Formula; Symmetry; Case; Method; D(E) averaged from about 0.2 eV below to about 0.2 eV above E_F [states/eV per atom]; Average Fermi velocity [10⁵ m/s]
cubic Te; Pm3̄m, No. 221; under biaxial strain of +2% in the (001) plane; WC; 0.572; 15.23